Q: What does DFT (r2SCAN) give for iridium (Ir) (Fm-3m) (tensile axis ∥ [221], all other σ<sub>ij</sub> = 0) (remark: past the first instability in r2SCAN)?
A: The minimum Ir–Ir distance at maximum stress among atoms that are neighbors in the unstrained crystal is 2.68 angstrom and the largest separation of initially neighboring iridium atoms at the highest stress reached is 2.99 angstrom.